{"compound": "Rh(PF3)* → Rh* + PF3* step on aluminum/rhodium-terminated RhAl(110)", "method": "r²SCAN+rVV10//rev-vdW-DF2", "remark": "this method puts whole depositions too far uphill", "ΔE_rxn (species adsorbed separately) [eV]": -0.01}
{"compound": "elementary step cyclo[CCCHCHCH]_ads → CCHCHCHC_ads at the Al/Sc-terminated Al3Sc(111) surface", "method": "RPBE//rev-vdW-DF2", "remark": "not checked against measurements", "ΔE_rxn (species adsorbed separately) [eV]": 0.66}
{"compound": "elementary step CCHCHCCHC* → CHCCHCHC* + C* over Rh(111) in the presence of 6.0 preadsorbed O* per nm²", "system": "lateral cell area: 1.01 nm²", "method": "RPBE//rev-vdW-DF2", "remark": "not checked against measurements", "ΔE_rxn (species adsorbed separately) [eV]": 0.60}
{"compound": "surface reaction Ta(CH3)2(ads) + H(ads) → Ta(CH3)(ads) + CH4(ads) on N-terminated ε-TaN(10-11)", "method": "rev-vdW-DF2", "remark": "this method puts whole depositions too far uphill", "ΔE_rxn (species adsorbed separately) [eV]": 0.97}
{"compound": "bond scission of adsorbed CH3C(C)CH2 that gives CH3CC* and CH2* on the Al-terminated (110) surface of Al3Ta", "method": "r²SCAN+rVV10//rev-vdW-DF2", "remark": "not checked against measurements", "ΔE_rxn (species adsorbed separately) [eV]": 0.48}
{"compound": "hydrogenated amorphous SiC with 42 atomic percent hydrogen (simulated as Si40C44H60)", "system": "reaction Si-CH3 + H2O → Si-OH + CH4 of one molecule with one Si-CH3 bond, mean value for 3 representative bonds", "method": "r²SCAN on r²SCAN+rVV10 geometries", "remark": "the same calculation in r2SCAN+rVV10 missed its lab check on reaction energies; the glass is a bond-switching model", "reaction energy ΔE (from the isolated molecule and bare glass, byproduct released as gas, negative if favorable) [eV]": -1.40}
{"compound": "AlClF(a) → AlF(a) + Cl(a) on CoAl(110)-Al/Co", "method": "r²SCAN+rVV10//rev-vdW-DF2", "remark": "this method puts whole depositions too far uphill; the slab's lower magnetic state isn't used", "ΔE_rxn (species adsorbed separately) [eV]": -0.35}
{"compound": "amorphous Al2O3 with 7.2 OH per nm²", "system": "reaction O-H* + MoF6 → O-MoF5* + HF at a full inhibitor layer of ethanol (bound by EtOH + OH* → C2H5O* + H2O; 5.4 per nm²), 1.11 nm² cell", "method": "HSE06-D3(BJ)//r²SCAN+rVV10", "remark": "not checked against measurements; one patch of a glass that a learned potential made; the slab has a lower form", "E(separated products) − E(separated reactants) [eV]": -0.32}
{"compound": "the reaction ZrI2* → ZrI* + I* on Si-terminated ZrSi2(021) (axes c < a < b)", "method": "optB88-vdW//rev-vdW-DF2", "remark": "this method puts whole depositions too far uphill", "ΔE_rxn (species adsorbed separately) [eV]": 0.06}
{"compound": "the reaction HCHO* → HCO* + H* on Mo(111)", "method": "RPBE//rev-vdW-DF2", "remark": "not checked against measurements", "ΔE_rxn (species adsorbed separately) [eV]": 0.05}
{"compound": "the reaction CH3NC(CH3)(O)NCH3* → Me-amd* + O* on Ru(0001)", "system": "Me-amd: N,N'-dimethylacetamidinate", "method": "optB88-vdW//rev-vdW-DF2", "remark": "not checked against measurements", "ΔE_rxn (species adsorbed separately) [eV]": -1.28}
{"compound": "reaction Me-amd* → CH3NC(CH3)NCH2* + H* on Al-terminated θ-CuAl2(001)", "system": "Me-amd: N,N'-dimethylacetamidinate", "method": "optB88-vdW//rev-vdW-DF2", "remark": "not checked against measurements", "ΔE_rxn (species adsorbed separately) [eV]": 0.15}
{"compound": "H-loss step CH2NH2* → CH2NH* + H* on the ScSi(010) slab (Sc/Si-terminated, bulk cell edges c < a < b)", "method": "optB88-vdW//rev-vdW-DF2", "remark": "not checked against measurements", "ΔE_rxn (species adsorbed separately) [eV]": -0.10}
{"compound": "the reaction CHCCHCHCCHO* → CHCCHCHC* + HCO* on W(110)", "method": "RPBE//rev-vdW-DF2", "remark": "not checked against measurements", "ΔE_rxn (species adsorbed separately) [eV]": -0.47}
{"compound": "otherwise clean 2×1-reconstructed Si(001) with one C atom at the closest like top site that shares no bond with the site", "system": "reaction BH2* → BH* + H* (decomposition of an adsorbed fragment; the group's H moves to a surface Si atom that is three or more bonds from its site, and its B atom bonds to a surface Si atom that is bonded to its site) at the two atoms of one dimer (Si-BH2 and Si-H), lateral cell area of 2.36 nm²", "method": "RPBE//r²SCAN+rVV10", "remark": "not checked against measurements; the reference surface relaxed to a lower form; the surface rearranged as it relaxed", "reaction energy (ΔE_rxn) [eV]": 0.50, "ΔE_rxn, product at the best site found [eV]": -0.65}
{"compound": "N(CH3)2 transfer from adsorbed CpAl(N(CH3)2)2 to the Al/Ni-terminated NiAl(110) surface to leave adsorbed CpAl(N(CH3)2)", "method": "optB88-vdW//rev-vdW-DF2", "remark": "this method puts whole depositions too far uphill", "ΔE_rxn (species adsorbed separately) [eV]": 0.24}
{"compound": "the reaction SiH2Cl* → SiHCl* + H* on Si-terminated MnP-type RhSi(011) (axes b < a < c)", "method": "optB88-vdW//rev-vdW-DF2", "remark": "not checked against measurements", "ΔE_rxn (species adsorbed separately) [eV]": -0.13}
{"compound": "*WO(OH)Cl2 → *WO2Cl2 + *H on t-WSi2(112) (tetragonal phase, Si-terminated)", "method": "optB88-vdW//rev-vdW-DF2", "remark": "this method puts whole depositions too far uphill; the surface itself rearranges", "ΔE_rxn (species adsorbed separately) [eV]": -1.04}
{"compound": "Al2SiO5 with an amorphous structure", "system": "reaction Si-O + HF → Si-F + H-O of one molecule with one Si-O bond, at a representative 1.64 Å Si–O bond, attacked Si coordinated by 4 O, leaving O by 1 Si and 1 Al, Si–O–Al angle 129°", "method": "r²SCAN on r²SCAN+rVV10 geometries", "remark": "the same calculation in r2SCAN+rVV10 missed its lab check on reaction energies; a learned potential made the glass; the search is unsure in glasses with a metal; the molecule splits at another bond first", "energy change on reaction, starting from the free gas and the gas-free glass (negative when favoured) [eV]": 0.28}
{"compound": "SiOCH, modeled as methylated amorphous SiO2 with 2.8 Si-CH3 and 1.4 OH per nm²", "system": "reaction O-H* + Ru(chd)(CO)3 → O-Ru(CO)3(chd·H)* (Ru(chd)(CO)3 = tricarbonyl(1,3-cyclohexadiene)ruthenium) at a full inhibitor layer of butylphosphonic acid (bound by BuPO3H2 + OH* → PC4H10O3* + H2O; 0.7 per nm²), slab cell with a surface area of 1.45 nm²", "method": "HSE06-D3(BJ)//r²SCAN+rVV10", "remark": "not checked against measurements; one patch of a glass that a learned potential made; the slab may have a lower form", "ΔE, separated reactants → adsorbed products [eV]": 1.78}
{"compound": "Ir(CH2CHCH2)(CH2CHCH)(a) → Ir(CH2CHCH2)(a) + CH2CHCH(a) on the iridium (111) surface", "method": "RPBE//rev-vdW-DF2", "remark": "this method puts whole depositions too far uphill", "ΔE_rxn (species adsorbed separately) [eV]": -0.21}
{"compound": "amorphous HfO2 with 6.7 OH per nm²", "system": "reaction O-[C3H7Cl2Si]* + HfCp(NMe2)3 → O-Hf(C5H5)(NMe2)2* + [C3H7Cl2Si]NMe2* (HfCp(NMe2)3 = (cyclopentadienyl)tris(dimethylamido)hafnium) at a full inhibitor layer of trichloro(propyl)silane (bound by Si(nPr)Cl3 + H* → SiC3H7Cl2* + HCl; 2.5 per nm²), less one molecule per cell,, 1.19 nm² cell", "method": "optB88-vdW//r²SCAN+rVV10", "remark": "not checked against measurements; one patch of a glass that a learned potential made; other bonds change too", "ΔE, separated reactants → adsorbed products [eV]": -1.11}
{"compound": "TiN(111) with θ(O) = 1 at the next N sites and θ(H) = 1/3 on top of the O", "system": "reaction O-H* + HfCp2Me2 → O-Hf(C5H5)2Me* + CH4 (HfCp2Me2 = bis(cyclopentadienyl)dimethylhafnium), slab cell with a surface area of 0.93 nm²", "method": "optB88-vdW//r²SCAN+rVV10", "remark": "not checked against measurements", "E(separated products) − E(separated reactants) [eV]": -1.98}
{"compound": "SiBr3CH3(ads) → SiBr2CH3(ads) + Br(ads) on Si-terminated Mo3Si(110)", "method": "optB88-vdW//rev-vdW-DF2", "remark": "not checked against measurements; an adsorbed state has a lower form, perhaps behind a barrier", "ΔE_rxn (species adsorbed separately) [eV]": -1.26}